DFT results

PbY2O2 in I4/mmm | PBEsol | bulk modulus 66 GPa
V4SiSb2 in I4/mcm | r2SCAN | bulk modulus 89 GPa
V2Ti(110) surface in I4/mmm, slab: large | the study of adsorption in BEEF-vdW (on RPBE's structures) | spread of the adsorption energy of CO over BEEF-vdW's ensemble 0.20 eV
Sc2Sr3O6 in I4/mmm | r2SCAN+rVV10 | net moment 0.00 μB per atom
Cu2SrGeS4 in I-42m | HSE06+D3 | net moment 0.00 μB per atom
Ca5Ge3O11(01-1) surface in P-1 | HSE06, as a correction to r2SCAN | electron affinity by HSE06 1.41 eV | ionisation energy by HSE06 6.60 eV
Lu4Ra3O9 in R-3 | r2SCAN+rVV10 | density 9.64 g/cm³ | energy above competing phases -47 meV/atom | cohesive energy 6.56 eV/atom
Al9Pd2Ca3(001) surface in Immm | r2SCAN+rVV10 | surface energy 1.24 J/m²